Calculations on ThRhSn [P-62m] with r²SCAN yield a volume-normalised absorption cross-section of a small spherical particle in water over 400–700 nm of 11 μm²/μm³ and a volume-normalised absorption cross-section of a small spherical particle in water over 700–1350 nm of 3.0 μm²/μm³.